With transition-state theory on HSE06-D3(BJ)//r2SCAN+rVV10, we obtain for the reaction Br* + H* → HBr(g) (recombinative desorption) at two neighbouring rebonded atoms at a step's foot (Si-Br and Ge-H) on otherwise Cl-terminated Si(001)-(2×1) with rebonded SB steps (cell cross-section 4.73 nm² parallel to the surface) (remark: r2SCAN+rVV10 missed its lab check on barriers; the products lie above the transition state; the saddle may be that of another motion) a log k (base 10, s⁻¹), 400 °C of -3.3, a log k (base 10, s⁻¹), 600 °C of 0.7, a log k (base 10, s⁻¹), 800 °C of 3.2 and a log k (base 10, s⁻¹), 1000 °C of 4.9.